Simulation summary

| Compound | Case | Theory | Remark | Solution energy relative to rutile TiO₂ and monoclinic ZrO₂ [eV per Ti] |
|---|---|---|---|---|
| free-standing (001) slab of polar orthorhombic (Pca21) ZrO₂ with 6 cation layers | polar c direction, each 53 Å² 1×2 cell carrying 2 OH⁻ on its positive polar surface and as many H⁺ on its negative one, with 1 Ti in place of Zr in the outermost cation plane on the negative side | r2SCAN on r2SCAN+rVV10 geometries | not checked against measurements | -0.319 |